Calculated properties

[r²SCAN] an extra Au atom in amorphous Al2O3, charge +1, mean over cells (remark: a learned potential made the glass): q_Bader(Au) at the starting point of migration = 0.36 e, total magnetisation at the starting point of the migration path = 0.0 μB, distance between Au and the closest neighboring atom in the initial configuration for migration = 2.06 Å, E_strain of the glass (initial state of migration) = 1.03 eV